| formula | space group | theory | largest atom-resolved magnetic moment [μ_B] | magnetization [T] | E(lowest non-FM order) − E(FM) [meV per magnetic atom] |
|---|---|---|---|---|---|
| Sr5Fe6O8N4 | C2 | r2SCAN | 3.44 | 0.00 | -628.9 |